At the LC-ωPBE+SOC level, Sr2MgTeO6 in C2/m shows a calculated minimum vertical band gap of 10.25 eV.
According to LDA (VWN), Zr2N2O in I4/mmm, #139 (+0.8% (001) biaxial strain) has a calculated minimum vertical band gap of 1.776 eV.
At the r2SCAN level, CaZr2TeO8 in Cmmm (-1.5% biaxial strain in the (001) plane) shows a calculated minimum vertical band gap of 3.383 eV.
At the HSE06 level, ZnHg2Cd2S5 in I-4m2, #119 shows a calculated minimum vertical band gap of 1.508 eV.
At the PBEsol level, Zn3BeS3Te in P3m1, #156 shows a calculated minimum vertical band gap of 0.369 eV.
According to DD-RSH-CAM, Zn3HgTe4 in Amm2, #38 has a calculated minimum vertical band gap of 1.597 eV.
According to HISS, YScCS in P-6m2 (remark: doubtful) has a calculated minimum vertical band gap of 1.558 eV.
At the GFN1-xTB (tight binding) level, B4P3N in Imm2 (+3% biaxial strain in the (010) plane, other dimensions held) shows a calculated minimum vertical band gap of 0.696 eV.